Formula  Symmetry  Case  Theory  Remark  Surface formation energy [J/m^2]
cubic W3Mo(111) surface  Pm-3n, No. 223  -  r²SCAN+rVV10  -  4.10
tetragonal NbGa2Al(101) surface  I4/mmm, No. 139  -  r²SCAN  -  1.67
rhombohedral SrAgAl4Si2(10-17) surface  R-3m, No. 166  -  r²SCAN  -  0.99
tetragonal Sr4Ga8Ge15(312) surface  I-42m, No. 121  -  r²SCAN+rVV10  may be polar  1.06
orthorhombic Zr2CoNiGeSb(103) surface  I212121, No. 24  nonmagnetic calculation  r²SCAN  -  2.03
ScCuAl4  P4/mmm  (001) surface  r²SCAN  -  1.54
TiNb2  P21/m  (221) surface  r²SCAN+rVV10  -  2.45
tetragonal CuIn5Te8(001) surface  I-4m2, No. 119  -  r²SCAN+rVV10  may be polar  0.44
monoclinic Pd2Pt(13-1) surface  C2/m, No. 12  -  r²SCAN+rVV10  -  1.99
cubic PtSbAs(100) surface  P213, No. 198  -  r²SCAN+rVV10  -  1.24
Li2Cu7V3Te12  Cmm2  (111) surface  r²SCAN  may be polar  0.39
PtGe2S2  R-3  (02-21) surface  r²SCAN+rVV10  -  0.96
tetragonal SrPbTi2O6(001) surface  I4mm, No. 107  -  r²SCAN+rVV10  may be polar  1.63
rhombohedral PbBiAsS(11-20) surface  R3m, No. 160  -  r²SCAN+rVV10  -  0.67
monoclinic Na2InGaSn4(110) surface  P21, No. 4  -  r²SCAN+rVV10  may be polar  0.68
hexagonal Pd4SbAs3(10-11) surface  P-6m2, No. 187  -  GGA-PBEsol  -  0.68